Computed values

Er2RuZn3 (R-3m, no. 166) by r2SCAN => G-modulus 52 GPa, modulus of elasticity in tension 133 GPa
Zr3AgN(130) surface (Cmcm, no. 63) by r2SCAN => workfunction 3.69 eV
Pd5Cu2Al (Pbam, no. 55) by r2SCAN => bulk elastic modulus 175 GPa
Ba17SrCr12S36(010) surface (C2, no. 5) by r2SCAN (remark: perhaps lowered by a distortion) => E_surf 0.68 J/m^2
Nd7DySe8 (Fm-3m, no. 225) by r2SCAN+rVV10 => bulk elastic modulus 83 GPa
Sc4Ni3Ru (Im-3m, no. 229) by r2SCAN => crystallographic density Dx 6.01 g cm⁻³, energy above the convex hull of competing phases 6 meV atom⁻¹, atomization energy per atom 5.06 eV atom⁻¹, density of states at the Fermi level 0.59 per eV per atom
Zr2Se3S3 (Pm) by r2SCAN+D4 => V/N 23.2 Å³/atom
Ge2Te3 (P-1) by r2SCAN => magnetic moment 0.00 μB per atom
Mg2GeSiN4 (Pmn2_1, no. 31), start: r²SCAN by G₀W₀@r2SCAN => lowest direct bandgap relative to the fundamental bandgap (one-shot GW from r2SCAN) 0.00 eV
Pd3Cu3Ga2 (P-4m2, no. 115) by r2SCAN => crystallographic density Dx 10.07 g cm⁻³, energy above the convex hull of competing phases 32 meV atom⁻¹, atomization energy per atom 4.09 eV atom⁻¹, density of states at the Fermi level 0.26 per eV per atom
LaPt4Ga6 (P-6m2, no. 187), neutral gallium vacancy, Ga-rich by r2SCAN => energy of formation 1.45 eV
Ba2ZnAs2 (Ibam, no. 72) by r2SCAN+rVV10 => bulk elastic modulus 43 GPa